DFT results

orthorhombic CaLuGaSi (space group Amm2) | DFT (PBEsol) | isotropic aggregate VP: 4.698 km/s | polycrystalline transverse sound velocity: 2.827 km/s | Debye temperature ΘD from the average sound velocity: 332.0 K
monoclinic V3Co2Ir (space group C2/m) | DFT (r2SCAN) | average volume per atom: 12 Å3/atom